Mo3WN2 in Pmm2 by GGA-PBEsol → electronic density of states near the Fermi level (within about 0.2 eV) 0.374 states/eV per atom
TiVW2N4 in Amm2, No. 38 by AM05 → electronic density of states near the Fermi level (within about 0.2 eV) 0.309 states/eV per atom
NbW2Mo in Fm-3m by HSE12s+SOC → electronic density of states near the Fermi level (within about 0.2 eV) 0.340 states/eV per atom, average Fermi velocity 7.996 10⁵ m/s
ordered Sn0.4Ge0.2Si0.4 in R-3m, No. 166 by mBEEF → electronic density of states near the Fermi level (within about 0.2 eV) 0.079 states/eV per atom
niobium trialuminide in Pm-3m, No. 221 by LDA → electronic density of states near the Fermi level (within about 0.2 eV) 0.541 states/eV per atom, average Fermi velocity 5.419 10⁵ m/s
TaNbAl4 in F-43m, on the lattice of ZrNbAl4 by GGA-PBEsol → electronic density of states near the Fermi level (within about 0.2 eV) 0.705 states/eV per atom, intraband plasma frequency ωp (isotropic average) 4.847 eV, (ρλ)_avg over directions 10.62 10⁻¹⁶ Ω m²
LaIrNi in P-6m2, No. 187 by r²SCAN (remark: doubtful: the average over energy may be far from the value at the Fermi level itself, and can even change the other way) → electronic density of states near the Fermi level (within about 0.2 eV) 0.587 states/eV per atom
Nb3Cu in Cmmm, No. 65 by v2-sregTM → electronic density of states near the Fermi level (within about 0.2 eV) 0.831 states/eV per atom, average Fermi velocity 4.142 10⁵ m/s
Au3Cu5 in Cmmm, No. 65, at 3 GPa by rev-vdW-DF2 → electronic density of states near the Fermi level (within about 0.2 eV) 0.290 states/eV per atom
Sr2MnO2Cl2 in I4/mmm, No. 139 by r²SCAN-L → electronic density of states near the Fermi level (within about 0.2 eV) 0.253 states/eV per atom, spin polarization near EF -75.34 %, maximum atom-resolved spin moment 4.269 μB
LaZnAsN in R3m, No. 160 by HSEsol+SOC → electronic density of states near the Fermi level (within about 0.2 eV) 0.430 states/eV per atom, average Fermi velocity 4.418 10⁵ m/s
W3MoAl2C2 in P3m1 by GGA-PBEsol → electronic density of states near the Fermi level (within about 0.2 eV) 0.575 states/eV per atom, polycrystalline shear modulus in the Voigt-Reuss-Hill approximation 115.9 GPa, Young's modulus (Voigt–Reuss–Hill average) 295.5 GPa, stiffness matrix element C11 337.5 GPa, stiffness matrix element C12 101.2 GPa, stiffness matrix element C13 186.1 GPa
WNiSi2 in Cm, No. 8 by HSE06 → electronic density of states near the Fermi level (within about 0.2 eV) 0.303 states/eV per atom, average Fermi velocity 5.192 10⁵ m/s
PtAu5 in Cmmm, -1.2% biaxial strain in the (100) plane by rMS-RPBEl → electronic density of states near the Fermi level (within about 0.2 eV) 0.310 states/eV per atom, strain energy 2.024 meV/atom, mean in-plane stress σ∥ (positive = tensile) -1.889 GPa
TaAgZnIn in P4mm, No. 99, on the lattice of ZrAgZnIn by HSE06 → electronic density of states near the Fermi level (within about 0.2 eV) 0.316 states/eV per atom, average Fermi velocity 5.685 10⁵ m/s
IrAl in P3m1, No. 156 by WC → electronic density of states near the Fermi level (within about 0.2 eV) 0.634 states/eV per atom